Simulation summary

## Mg2Cd3S5 (R-3m), (11-20) surface, 7.5 Å film
TASK results
electron affinity: 3.2 eV

## (100) CaYAgS3 surface (P2_1/m, #11), 7.3 Å film
HSE results
mean distance to the nearest neighbour: 2.563 Å
distance between the film's outermost nuclei: 6.377 Å
shortest distance between two atoms: 2.471 Å

## (100) Sc4CNO2 surface (I4/mmm, #139), 9.0 Å film
GGA-PBEsol results
work function: 2.6 eV

## orthorhombic SiAs2, Al substituting for Si (AlSi) (site 1 of 2), 1 in 16
rVV10 results
substitution energy: 0.0 eV